Simulation summary

Formula	Symmetry	Case	Theory	Result	lab value
Ca3Pt2Cu	Pnma	-	DFT (r2SCAN)	ρ<sub>calc</sub> 6.93 g cm⁻³; energy above the lowest-energy combination of other phases 30 meV per atom; cohesive energy 4.32 eV atom⁻¹; density of states at the Fermi level 0.40 per eV per atom	-
Zn8Ge8Sb15Te	C2	-	HSEsol	ρ<sub>calc</sub> 5.68 g cm⁻³; energy above the lowest-energy combination of other phases 62 meV per atom	-
tetragonal Tm<sub>3</sub>Ir<sub>2</sub>Cd	P4/mmm, No. 123	-	DFT (r2SCAN)	ρ<sub>calc</sub> 13.34 g cm⁻³; energy above the lowest-energy combination of other phases 3 meV per atom; density of states at the Fermi level 0.52 per eV per atom	-
tetragonal KLiO	P4/nmm, No. 129	-	r2SCAN+rVV10	ρ<sub>calc</sub> 2.71 g cm⁻³; energy above the lowest-energy combination of other phases 8 meV per atom; cohesive energy 3.40 eV atom⁻¹	-
rhombohedral CsUF<sub>6</sub>	R-3, No. 148	-	r2SCAN+rVV10	ρ<sub>calc</sub> 5.54 g cm⁻³; energy above the lowest-energy combination of other phases -54 meV per atom; cohesive energy 5.25 eV atom⁻¹	-
russellite Bi<sub>2</sub>WO<sub>6</sub>	-	-	r2SCAN+rVV10	ρ<sub>calc</sub> 9.59 g cm⁻³; energy above the lowest-energy combination of other phases -51 meV per atom; cohesive energy 5.30 eV atom⁻¹	density = 9.5 g/cm³
monoclinic Au<sub>6</sub>InAl<sub>2</sub>	C2/c, No. 15	-	DFT (r2SCAN)	ρ<sub>calc</sub> 13.58 g cm⁻³; energy above the lowest-energy combination of other phases 26 meV per atom; cohesive energy 3.60 eV atom⁻¹; density of states at the Fermi level 0.28 per eV per atom	-
orthorhombic Zr<sub>3</sub>BeO	Cmcm, No. 63	-	DFT (r2SCAN)	ρ<sub>calc</sub> 6.24 g cm⁻³; energy above the lowest-energy combination of other phases 8 meV per atom; cohesive energy 6.01 eV atom⁻¹; density of states at the Fermi level 0.77 per eV per atom	-
monoclinic RuNbO<sub>4</sub>	C2/m, No. 12	spin-restricted	DFT (r2SCAN)	ρ<sub>calc</sub> 6.43 g cm⁻³; cohesive energy 6.04 eV atom⁻¹; density of states at the Fermi level 0.562 per eV per atom	-
monoclinic CaLaCrTiO<sub>6</sub>	Pc, No. 7	-	DFT (r2SCAN)	ρ<sub>calc</sub> 5.42 g cm⁻³; energy above the lowest-energy combination of other phases 1 meV per atom; cohesive energy 6.44 eV atom⁻¹	-
orthorhombic Ta<sub>4</sub>Mo<sub>3</sub>Ir	Pmmm, No. 47	-	DFT (r2SCAN)	ρ<sub>calc</sub> 15.19 g cm⁻³; energy above the lowest-energy combination of other phases 16 meV per atom; cohesive energy 7.30 eV atom⁻¹; density of states at the Fermi level 0.58 per eV per atom	-
tetragonal GaSiO<sub>3</sub>	I4<sub>1</sub>/a, No. 88	-	DFT (r2SCAN)	ρ<sub>calc</sub> 3.08 g cm⁻³; energy above the lowest-energy combination of other phases 133 meV per atom; cohesive energy 5.59 eV atom⁻¹	-
orthorhombic Ta<sub>2</sub>Ni<sub>3</sub>Rh<sub>3</sub>	Pmmm, No. 47	-	DFT-PBEsol	ρ<sub>calc</sub> 13.38 g cm⁻³; energy above the lowest-energy combination of other phases -1 meV per atom; density of states at the Fermi level 0.53 per eV per atom	-
monoclinic Ag<sub>2</sub>MgGeS<sub>4</sub>	Pc, No. 7	-	DFT (r2SCAN)	ρ<sub>calc</sub> 4.09 g cm⁻³; energy above the lowest-energy combination of other phases 0 meV per atom; cohesive energy 3.54 eV atom⁻¹	-
tetragonal Ga<sub>2</sub>SiSe	I-42d, No. 122	-	DFT (r2SCAN)	ρ<sub>calc</sub> 4.42 g cm⁻³; energy above the lowest-energy combination of other phases 36 meV per atom; cohesive energy 3.53 eV atom⁻¹	-
cubic La<sub>12</sub>Ni<sub>6</sub>Ge	Im-3, No. 204	-	DFT (r2SCAN)	ρ<sub>calc</sub> 6.65 g cm⁻³; energy above the lowest-energy combination of other phases 26 meV per atom; cohesive energy 4.44 eV atom⁻¹; density of states at the Fermi level 1.06 per eV per atom	-
rhombohedral LiSbTe<sub>2</sub>	R-3m, No. 166	-	r2SCAN+rVV10	ρ<sub>calc</sub> 5.67 g cm⁻³; energy above the lowest-energy combination of other phases 21 meV per atom; cohesive energy 2.86 eV atom⁻¹	-
tetragonal WGe<sub>2</sub>	I4/mmm, No. 139	-	DFT (r2SCAN)	ρ<sub>calc</sub> 12.10 g cm⁻³; energy above the lowest-energy combination of other phases 129 meV per atom; cohesive energy 5.11 eV atom⁻¹; density of states at the Fermi level 0.20 per eV per atom	density = 12.1 g/cm³ (MoSi2 type, X-ray density, Ge-rich limit of homogeneity range, X-ray powder diffraction)
monoclinic La<sub>3</sub>B<sub>2</sub>N<sub>3</sub>	P2/m, No. 10	-	DFT (r2SCAN)	ρ<sub>calc</sub> 6.31 g cm⁻³; energy above the lowest-energy combination of other phases 30 meV per atom; cohesive energy 6.14 eV atom⁻¹; density of states at the Fermi level 0.20 per eV per atom	-
rhombohedral Hf<sub>2</sub>Ti<sub>3</sub>N<sub>5</sub>	R-3m, No. 166	-	DFT (r2SCAN)	ρ<sub>calc</sub> 9.12 g cm⁻³; energy above the lowest-energy combination of other phases 39 meV per atom; cohesive energy 6.97 eV atom⁻¹; density of states at the Fermi level 0.38 per eV per atom	-
hexagonal Sc<sub>3</sub>GaN<sub>2</sub>	P6<sub>3</sub>/mmc, No. 194	-	r2SCAN+rVV10	ρ<sub>calc</sub> 4.55 g cm⁻³; energy above the lowest-energy combination of other phases 41 meV per atom; cohesive energy 5.91 eV atom⁻¹; density of states at the Fermi level 0.32 per eV per atom	-
chalcopyrite CdSiAs2	I-42d	-	DFT (r2SCAN)	ρ<sub>calc</sub> 5.03 g cm⁻³; energy above the lowest-energy combination of other phases -48 meV per atom; cohesive energy 3.07 eV atom⁻¹	density = 5.12 g/cm³ (chalcopyrite, 298 K, X-ray)
hexagonal Sc<sub>5</sub>Pb<sub>3</sub>	P6<sub>3</sub>/mcm, No. 193	-	DFT-PBEsol	ρ<sub>calc</sub> 7.46 g cm⁻³; energy above the lowest-energy combination of other phases -71 meV per atom; density of states at the Fermi level 0.69 per eV per atom	-
monoclinic Cu<sub>2</sub>CdGeTe<sub>2</sub>Se<sub>2</sub>	C2, No. 5	-	r2SCAN+rVV10	ρ<sub>calc</sub> 5.92 g cm⁻³; energy above the lowest-energy combination of other phases 21 meV per atom; cohesive energy 3.29 eV atom⁻¹	-